Simulation summary

[r2SCAN+U+rVV10] tetragonal TlCuCoCl4 in I-4: total magnetic moment per atom = 0.43 μB per atom
[r2SCAN+rVV10] tetragonal SrCuBi2 in P4/nmm: DOS(E_F) (with SOC) = 0.47 per eV per atom
[r2SCAN] Zr2NbRu3 in Cmmm: ε_2 at 0.5 eV excluding the intraband (Drude) term = 62, ε_2 at 0.75 eV excluding the intraband (Drude) term = 44, ε_2 at 1 eV excluding the intraband (Drude) term = 30, ε_2 at 1.25 eV excluding the intraband (Drude) term = 26, ε_2 at 1.5 eV excluding the intraband (Drude) term = 24, ε_2 at 2 eV excluding the intraband (Drude) term = 25
[r2SCAN] Y2Cu7Al3 in P2/m: L* = 76, a* = 8, CIELAB b* = 15, C* value in CIELAB color space = 17
[r2SCAN+rVV10] tetragonal Ag3Te2 in P4mm: real part of the dielectric function at 633 nm = 5.7, imaginary dielectric function ε_2(633 nm) = 3.4
[r2SCAN] monoclinic Eu5Rh2 in C2/c: elastic tensor component C46 = -0.5 GPa
[r2SCAN] tetragonal Ni2PtCu5 in I4/mmm: modulus of the Ni atomic spin moment with SO coupling = 0.26 μ_B, total spin moment (SOC included) = 0.46 μB per formula unit
[r2SCAN] tetragonal CaLa2Ir2 in P4/mbm: reflectivity for light of wavelength 450 nm = 56 %, reflectivity for light of wavelength 550 nm = 52 %, reflectivity for light of wavelength 633 nm = 55 %, reflectivity for light of wavelength 650 nm = 55 %
[r2SCAN] tetragonal Pd8Si in I4/mmm (remark: elastically unstable): theoretical density = 11.2 g cm⁻³
[r2SCAN] trigonal SrScPt2Ga2 in P-3m1: DOS(E_F) (with SOC) = 0.51 per eV per atom
[r2SCAN] tetragonal YFe8Al4 in I4/mmm: Y 4d orbital occupancy per atom = 2.4, band center ε_4d − E_F of occupied Y states = -2.31 eV, Fe 3d orbital occupancy per atom = 6.7, band center ε_3d − E_F of occupied Fe states = -2.59 eV, Al 3p orbital occupancy per atom = 2.5, band center ε_3p − E_F of occupied Al states = -3.53 eV
[r2SCAN] rhombohedral Ti2Cr3Co in R-3m: Ti 3d orbital occupancy per atom = 2.8, band center ε_3d − E_F of occupied Ti states = -1.64 eV, Cr 3d orbital occupancy per atom = 5.2, band center ε_3d − E_F of occupied Cr states = -2.02 eV, Co 3d orbital occupancy per atom = 7.8, band center ε_3d − E_F of occupied Co states = -2.46 eV
[r2SCAN+rVV10] triclinic C12H11N5O6S in P-1: C 2p orbital occupancy per atom = 2.6, occupied C 2p band centre relative to the VBM = -4.99 eV, H 1s orbital occupancy per atom = 0.6, occupied H 1s band centre relative to the VBM = -5.74 eV, O 2p orbital occupancy per atom = 4.5, occupied O 2p band centre relative to the VBM = -3.48 eV
[r2SCAN] Heusler ScPd2In in Fm-3m: absorption cross section per particle volume (C_abs/V) for a small sphere immersed in water, 400 to 700 nm = 24 μm²/μm³, absorption cross section per particle volume (C_abs/V) for a small sphere immersed in water, 700 to 1350 nm = 5.5 μm²/μm³
[r2SCAN] tetragonal LiCuAl2S4 in I-4: energy separation ΔE to the next valence band = 0.00 eV
[r2SCAN+U] triclinic Ca2TiMoO6 in P-1: hydrostatic pressure coefficient of the energy gap = -5.1 meV/GPa, calculated derivative of the band gap with respect to ln V = 0.94 eV, calculated dE_g^dir/d ln V = 0.38 eV, d ln M/d ln V = 0.18, inverse volume compressibility = 185 GPa